DFT results

CsTi2Cl7 in P21/m / r2SCAN+U+rVV10 / mean Bader charge on cesium atoms: 0.89 e / mean Bader charge on titanium atoms: 1.91 e / mean Bader charge on chlorine atoms: -0.67 e
Zn$_{2}$NBr in Pna2$_{1}$ / r²SCAN / mean Bader charge on zinc atoms: 1.07 e / mean Bader charge on nitrogen atoms: -1.47 e / mean Bader charge on bromine atoms: -0.67 e
Fr$_{2}$KAgF$_{6}$ in Fm$\bar{3}$m / r2SCAN shifted to the HSE06 gap / direct absorption edge (α = 10 μm⁻¹): 3.10 eV / direct optical absorption coefficient α at λ = 589 nm: 0.00 per μm / limiting efficiency of a 0.5-micrometre-thick solar cell based on the direct absorption spectrum: 1.1 %
MgTiF5 in C2/c / r2SCAN+U / ΔH$_{f}$: -3.71 eV/atom